Task: estimate the HSE result for interstitial H near the SiO2/Ge(001) interface (on the a-SiO2 side, 1.0 Å from interface 2, bonds: 1 O at charge +1, 1 Ge at charge -1) (remark: one site in one model; one charge is only metastable; the H stays a proton, with its electrons on the stack's own atoms; this method missed its lab check; includes rebonding).
Answer: vertical trap level E_T − E_V(Ge) for charge 0 → +1 0.13 eV, E_rel (q: 0 → +1, after the vertical transition) 0.71 eV and configuration coordinate displacement ΔQ for the +1/0 transition 6.0 amu^½ Å

Q: What does transition-state theory on r²SCAN+rVV10 give for a single Al atom adsorbed at the B step edge (triangular microfacet) of Zn(0001) (remark: this method missed its lab check on barriers; the adatom is metastable, as it's lower once it enters or rearranges the surface; the saddle is unconfirmed)?
A: The per-path rate constant for interlayer hopping down the step at 25 °C is 1.9e+07 s⁻¹, the per-path rate constant for interlayer hopping down the step at 100 °C is 2.2e+08 s⁻¹, the per-path rate constant for interlayer hopping down the step at 250 °C is 3.6e+09 s⁻¹ and the per-path rate constant for interlayer hopping down the step at 400 °C is 1.7e+10 s⁻¹.

Q: What does r²SCAN ΔSCF on HSE06 geometries give for a Si atom (bonded to 3 O at 1.59 to 1.63 Å and 1 N at 1.72 Å; 3.0 Å from the defect's centre; 0.9 Å into the amorphous Si4O5N2 from the interface) at an N vacancy (charge 0; spin moment 1 μB; 3.0 Å into the amorphous Si4O5N2 from the interface) in a stack of Si4O5N2/Si(001) interface (remark: atoms' shifts narrowly missed their lab check; one small model of the interface; the mean of any spin-split line; atoms move off their sites; the frozen core made Si's shifts 12% too large in test molecules; includes this model's interface dipole)?
A: The Si 2p binding energy minus its mean over interior atoms of the silicon without the defect is 3.24 eV.

Q: What does r²SCAN give for Co in place of Al at the Σ = 3 (112) symmetric tilt grain boundary (tilt axis [1-10]) in L1_2 Al3Sc (Al substitutional site, 0.9 Å off the boundary plane, 1 solute/1.64 nm²) (remark: not checked against measurements)?
A: The bulk-to-segregation-site energy difference for the solute, substitutional in bulk Al3Sc as reference (negative = exothermic segregation) is 0.17 eV.